Within GGA-PBEsol, a slab cut parallel to the (11-20) plane of FeO2Pt (about 8 Å thick (on the ordered crystal's own axes), with Cr for the outermost Fe) is found to have a work function of 4.26 eV.
Within HISS, the (100) surface of La4GaSb [C2/c] (8.2 Å film) is found to have a work function of 2.62 eV.
A slab cut parallel to the (10-10) plane of AsHf6Sb2 (about 13 Å thick (on the ordered crystal's own axes), with Ti for the outermost Hf) was studied in r²SCAN (remark: doubtful), where its work function equals 3.79 eV.
Within TASK, the (100) surface of SrAu5Ga [I-4m2] (3.6 Å film) (remark: doubtful) is found to have a work function of 4.74 eV.
A slab cut parallel to the (101) plane of Ag6Al (about 9 Å thick ({771} on the underlying cubic axes), with Au for the outermost Ag) was studied in r²SCAN, where its work function equals 4.35 eV.
The (001) surface of WRh2 [I41/amd] (22.9 Å film) was studied in r2SCAN+SOC, where its work function equals 4.97 eV.
ordered Ta0.5Nb1.5CN(11-20) [P-6m2, No. 187] (6.0 Å film) was studied in HSE, where its work function equals 4.03 eV.
Within mBEEF, SeSiY2(11-20) [R-3m, No. 166] (10.1 Å film) is found to have a work function of 3.83 eV.
Within vdW-DF3-opt1, the (10-10) surface of Sc2ZrO [P63/mmc] (8.2 Å film) is found to have a work function of 3.15 eV.
The (001) surface of CrAg8 [I4/mmm] (4.1 Å film) was studied in HSE (remark: doubtful), where its work function equals 4.22 eV.
A slab cut parallel to the (100) plane of GaScY (about 8 Å thick (on the ordered crystal's own axes), with Cd for the outermost Ga) was studied in r²SCAN, where its work function equals 3.68 eV.
Within r²SCAN, a slab cut parallel to the (010) plane of InPt2Y (about 9 Å thick (on the ordered crystal's own axes), with Cd for the outermost In) is found to have a work function of 4.16 eV.
The (101) surface of HfTi2Ge2 [P4/mbm] (12.2 Å film) was studied in optPBE-vdW, where its work function equals 3.99 eV.
CuGePSe(11-20) [R3m, No. 160] (9.6 Å film) was studied in GGA-PBEsol, where its work function equals 4.87 eV.
Within GGA-PBEsol, the (100) surface of AuAg8 [I4/mmm] (4.3 Å film) (remark: doubtful) is found to have a work function of 4.33 eV.
Within DFT-LDA, Ni3O6Tl(100) [C2/m, No. 12] (9.4 Å film) is found to have a work function of 6.56 eV.